| crystal | symmetry | system | functional | electronic density of states near the Fermi level (within about 0.2 eV) [states/eV per atom] |
|---|---|---|---|---|
| Nb4C2SeSTe2 | Cm | +0.5% biaxial strain in the (100) plane | DFT (LDA) | 0.180 |